r2SCAN meta-GGA gives monoclinic Ca3Ge2Pd12Sc [#11] an energy of formation of -0.7 eV/atom.
r2SCAN+rVV10 predicts that hexagonal Ca2LiP [#194] has a volume of 26 Å³/atom.
a learned potential, which relaxed it where DFT didn't gives trigonal C3Nb4Sn2 [#164] a volume, as a learned potential alone relaxes it of 14.34 Å³ per atom, a formation energy, as a learned potential alone relaxes it of -0.537 eV per atom and an energy above rivals, as a learned potential alone relaxes it of 36 meV per atom.
r2SCAN+rVV10 predicts that rhombohedral CrO6RuSr2 [#148] has a density of 6.07 g/cm³, an energy above competing phases of -59 meV/atom and a cohesive energy of 5.64 eV/atom.